{"formula": "sulvanite Cu3NbTe4", "sg": "P-43m", "case": "Mg substitutional on Cu", "xc": "r²SCAN+rVV10 with HSE06 band edges", "remark": "further charges may be stable", "zero-phonon energy for hole capture at a centre of charge 0 [eV]": 1.02, "dFC (hole capture, initial charge state 0) [eV]": 0.03, "luminescence band maximum for radiative capture of a hole by the defect with charge 0 [eV]": 0.99, "emission FWHM at 300 K for hole capture in charge state 0 [eV]": 0.10}
{"formula": "AgCdInS3", "sg": "Cm", "case": "Ag-site vacancy", "xc": "DD-RSH-CAM", "ε(+/−) − Ev [eV]": 0.48, "Ec − ε(+/−) [eV]": 1.24}
{"formula": "tristrontium tungstate", "sg": "R-3", "case": "O-site vacancy, on the 18f position with (x, y, z) = (0.03, 0.18, 0.41)", "xc": "DFT-HSE06", "remark": "further charges may be stable", "ε(2+/+) − Ev [eV]": 3.49, "Ec − ε(2+/+) [eV]": 1.25, "ε(+/0) − Ev [eV]": 4.09, "Ec − ε(+/0) [eV]": 0.64}
{"formula": "CaGe2O5", "sg": "P-1", "case": "neutral Ca-site vacancy, Ca-rich conditions", "xc": "DFT-r2SCAN", "unrelaxed E_form [eV]": 11.60, "ΔM_tot [μB]": 2}
{"formula": "molybdenum(III) fluoride", "sg": "R-3c", "case": "(0001) surface plane, top layer half a plane of F, then Mo", "xc": "r²SCAN+U", "sphere-integrated magnetic moment of the topmost molybdenum atoms [μB]": 1.56}
{"formula": "C15 ZrMo2", "sg": "Fd-3m", "case": "(110) surface, ending in half a plane of Mo over ZrMo", "xc": "DFT-r2SCAN", "surface energy γ [J/m²]": 2.78}
{"formula": "WSb2O6", "sg": "P-1", "case": "F on O's site, site 2i at 0.27 0.4 0.81, in the growth that favours it most", "xc": "r²SCAN with HSE06 band edges", "remark": "further charges may be stable", "formation energy in the +1 charge state with the Fermi level at the valence band maximum [eV]": -1.96, "formation energy in the 0 charge state with the Fermi level at the valence band maximum [eV]": 0.47}
{"formula": "delafossite copper(I) aluminate", "sg": "R-3m", "case": "Si substitutional on Al", "xc": "r²SCAN with HSE06 band edges", "ε(+/0) − Ev [eV]": 3.36, "Ec − ε(+/0) [eV]": 0.12}
{"formula": "Rb4ThMo4O16", "sg": "C2/c", "case": "Nb on Th's site", "xc": "r²SCAN with HSE06 band edges", "no. of unpaired e⁻ (charge +1)": 0.00, "no. of unpaired e⁻ (charge 0)": 1, "no. of unpaired e⁻ (charge -1)": 2, "no. of unpaired e⁻ (charge -2)": 3}
{"formula": "Li4Ca2MgSi2N6", "sg": "C2/m", "case": "Zn on Li's site, in the growth that favours it most", "xc": "r²SCAN with HSE06 band edges", "formation energy in the +1 charge state with the Fermi level at the valence band maximum [eV]": -1.07, "formation energy in the -1 charge state with the Fermi level at the valence band maximum [eV]": 7.21}
{"formula": "CaN", "sg": "C2/m", "case": "(001) surface plane, top layer Ca, then N", "xc": "DFT-r2SCAN", "change in distance of the outermost Ca atoms from the slab midplane on relaxation [Å]": -0.11}
{"formula": "BaLa2PtO5", "sg": "P4/mbm", "case": "Y substitutional on Ba", "xc": "DD-RSH-CAM", "ε(+/−) − Ev [eV]": 3.74, "Ec − ε(+/−) [eV]": 0.85}
{"formula": "ScGeSbO6", "sg": "P42nm", "case": "Ge-on-Sb antisite defect", "xc": "r²SCAN with HSE06 band edges", "remark": "further charges may be stable", "no. of unpaired e⁻ (charge 0)": 1, "no. of unpaired e⁻ (charge -1)": 0.00}
{"formula": "BaIn2O4", "sg": "P21/m", "case": "Ba-site vacancy", "xc": "r²SCAN with HSE06 band edges", "ε(−/2−) − Ev [eV]": 1.12, "Ec − ε(−/2−) [eV]": 2.58}
{"formula": "CuInZrSe3", "sg": "Cmcm", "case": "In-site vacancy", "xc": "r²SCAN with HSE06 band edges", "ε(0/−) − Ev [eV]": 0.00, "Ec − ε(0/−) [eV]": 0.79}
{"formula": "trigonal potassium fluorogermanate", "case": "F-site vacancy", "xc": "r²SCAN with HSE06 band edges", "emission FWHM at 300 K for hole capture in charge state 0 [eV]": 0.97}